{"formula": "W4S5Se3", "sg": "Pm", "case": "Pm order with 18% unlike pairs", "xc": "GFN1-xTB (tight binding)", "relative energy taking the Pm atomic ordering with 25% unlike-species pairs as zero [meV/atom]": -1.462}